Computed values

When the (110) surface of V3Fe2 (P4/mmm) (8.1 Å film) is calculated with r2SCAN+rVV10 (remark: doubtful: it includes the strain energy of another functional's geometry), the γ_surf is 2.79 J/m2.
We ran LDA on FePt₄ (I4/m, No. 87) and found that its D(E) averaged from about 0.2 eV below to about 0.2 eV above E_F is 1.387 states/eV per atom, its spin polarisation near the Fermi level is -11.79 % and its max. atomic spin moment m_s is 2.958 μ_B.
We ran PBEsol on the (100) surface of Ag2InGaTe4 (I-42m) (9.4 Å film) and found that its E_vac − E_CBM is 4.15 eV.
When MgPb₃SnS₅ (R3m, No. 160) is calculated with r²SCAN, the cell volume per atom is 24.4 A^3/atom.
When Ti substituting for Mg (site 1 of 3) in wadsleyite (Mg2SiO4) (Imma) (1 in 8) is calculated with r2SCAN+rVV10, the cell spin magnetic moment is 2 μ_B and the max. atomic spin moment m_s is 1.382 μ_B.
When the (11-20) surface of LaPdAuAg (R3m) (6.9 Å film) is calculated with PBEsol, the calculated band gap is 0.00 eV.
We ran PBEsol on a cadmium-on-silver substitution (site 1 of 2) in Ag₆InSb (P-6m2, No. 187) (1 of 18 replaced) and found that its D(E) averaged from about 0.4 eV below to about 0.4 eV above E_F is 0.296 states/eV per atom.
When a neutral La vacancy in Mg3La3Ir2Au (P31m) (27-atom cell) is calculated with HSE06, the D(E) averaged from about 0.4 eV below to about 0.4 eV above E_F is 0.466 states/eV per atom.
We ran PBEsol on an Au₅Cu(010) slab (Amm2, No. 38) (film 8.5 angstroms in thickness) and found that its γ_surf is 1.22 J/m2.
When Na₂AgSbBr₆ (R3, No. 146) is calculated with r²SCAN, the a-axis lattice constant is 7.292 Å and the cell parameter along the c axis is 19.63 Å.
We ran PBEsol on CsRbTlBi (Imm2, No. 44) and found that its B_0 is 12 GPa.
When a SrCaMgAsSb(100) slab (Cmc2₁, No. 36) (film 6.7 angstroms in thickness) is calculated with BLYP, the E_vac − E_CBM is 2.68 eV.
We ran r2SCAN+D3(BJ) on HfZrCu₂Sn₄ (P4mm, No. 99) and found that its D(E) averaged from about 0.4 eV below to about 0.4 eV above E_F is 0.392 states/eV per atom.
We ran PBEsol on a neutral N vacancy (site 3 of 4) in Sn3Ge2SiN8 (R3m) (56-atom cell, from the pure elements) and found that its E_f is 2.05 eV.
We ran HSE12 on the (100) surface of Ta2NiGe (P21/m) (9.6 Å film) and found that its D(E) averaged from about 0.2 eV below to about 0.2 eV above E_F is 0.407 states/eV per atom.
When a (101) film of Zr2Ge (about 10 Å thick, with Fe for the outermost Ge) is calculated with AM05, the vacuum work function is 2.97 eV.
We ran r²SCAN on a neutral Au vacancy in NbAu2 (I4/mmm) (27-atom cell, Nb-rich) and found that its E_f is 1.41 eV.
When an aluminum-on-silicon substitution (4-fold site) in SrRuSi₃ (I4mm, No. 107) (1 of 27 replaced) is calculated with r²SCAN, the a-axis lattice constant is 4.221 Å, the cell parameter along the c axis is 10.22 Å, the average of the 4 shortest interatomic distances from the doping site is 2.577 Å and the change in average atomic volume is 0.341 %.
We ran r2SCAN+SOC on La2Au3 (I4/mmm) and found that its D(E) averaged from about 0.4 eV below to about 0.4 eV above E_F is 0.582 states/eV per atom.
We ran HSE06 on a Sr₄Pt₂Au(0001) slab (R-3m, No. 166) (film 8.5 angstroms in thickness) and found that its calculated band gap is 0.00 eV.
When a neutral Ru vacancy (next to 2 Pt and 10 Ru) in Ru5Pt (P-62m) (36-atom cell) is calculated with r²SCAN, the mean outward NN displacement Δr around the defect is -0.008 Å and the displacement d_max of the most displaced host atom is 0.051 Å.
When FeRh₂S₄ (I4₁/amd, No. 141) is calculated with SCAN+rVV10, the D(E) averaged from about 0.4 eV below to about 0.4 eV above E_F is 0.580 states/eV per atom.
When a SrLaPd₂As₂(11-20) slab (P-3m1, No. 164) (film 4.3 angstroms in thickness) is calculated with PBEsol, the vacuum work function is 3.98 eV.
We ran HSE06 on an Y₂RhZn₆(11-20) slab (P-3m1, No. 164) (film 5.6 angstroms in thickness) and found that its vacuum work function is 4.01 eV.
We ran HSE06 on BaGa2Se2Te2 (Cccm) and found that its calculated maximum bandgap in the neighbourhood of the Fermi energy is 1.880 eV and its calculated ε(lowest unoccupied) − ε(highest occupied) is 1.880 eV.
When a Nb₂Co₃Zn₂(10-11) slab (R-3m, No. 166) (film 10.7 angstroms in thickness) is calculated with SOGGA (remark: doubtful: it includes the strain energy of another functional's geometry), the γ_surf is 2.60 J/m2.
We ran r2SCANh on neutral antisite yttrium on the scandium sublattice (site 2 of 5) in YSc₅InN₇ (R3m, No. 160) (42-site supercell) and found that its calculated maximum bandgap in the neighbourhood of the Fermi energy is 1.293 eV and its calculated ε(lowest unoccupied) − ε(highest occupied) is 1.293 eV.
When a Heusler ScPd₂Al(110) slab (Fm-3m, No. 225) (film 11.1 angstroms in thickness) is calculated with r²SCAN, the vacuum work function is 3.95 eV.
When Ba₂Sr₆Au (Fm-3m, No. 225) is calculated with PET-OMat-S (machine-learned potential), the lowest ω_opt(Γ) (< 0 if imaginary) is 33.59 cm-1.
When a CsHSe(11-20) slab (R3m, No. 160) (film 14.0 angstroms in thickness) is calculated with PBEsol, the valence band maximum below the vacuum level is 4.48 eV.
We ran r²SCAN on a neutral molybdenum vacancy in MoNi₇ (Fm-3m, No. 225) (32-site supercell) and found that its mean outward NN displacement Δr around the defect is -0.041 Å and its displacement d_max of the most displaced host atom is 0.041 Å.
When a neutral native oxygen interstitial in Sr₂BiNbO₆ (R3, No. 146) (30-site supercell) is calculated with RS-DDH, the calculated ε(lowest unoccupied) − ε(highest occupied) is 1.778 eV.